{"formula": "polar orthorhombic (Pca21) ZrO2 with Ce on 12.5% of the cation sites, with the dopants clustered on neighbouring sites", "case": "stress-free, Zr28Ce4O64 cell", "xc": "HSE", "mean static dielectric constant at fixed strain": 27.8, "κ along the long axis a (static, fixed strain)": 22.8, "strain-clamped static dielectric constant εbb": 29.1, "static dielectric constant parallel to the polarization axis c at constant strain": 31.5}
{"formula": "first transition state in the aqueous cleavage of the Si-O bond of Si(OH)2-O in the ring Si(OH)2O(SiH2O)2 (a cluster model of strained SiO2) by H3PO4", "case": "3 further explicit waters, etchant at 1 mol/L, associative path; at this point: Si-O forms", "xc": "ωB97M-V/SMD//B3LYP-D4", "Si-O Wiberg bond order (bond to the leaving group)": 0.66, "intrinsic atomic orbital partial charge on the central silicon atom [e]": 1.90, "IAO-derived partial atomic charge on the O being displaced [e]": -1.02, "Wiberg bond index (WBI) for the incipient Si–O bond": 0.20}